Simulation summary

Q: What does r2SCAN meta-GGA give for Se on O's site in cubic Y2O3 [Ia-3]?
A: The dNN(Se–O) at q = +1 is 2.42 Å and the Se displacement from the ideal lattice site, charge state +1 is 0.81 Å.

Q: What does r2SCAN meta-GGA give for Se on the O site in bixbyite In2O3 [Ia-3]?
A: The dNN(Se–O) at q = +6 is 1.72 Å, the Se displacement from the ideal lattice site, charge state +6 is 1.97 Å, the dNN(Se–O) at q = +4 is 1.78 Å, the Se displacement from the ideal lattice site, charge state +4 is 1.81 Å, the dNN(Se–O) at q = +2 is 1.86 Å and the Se displacement from the ideal lattice site, charge state +2 is 0.92 Å.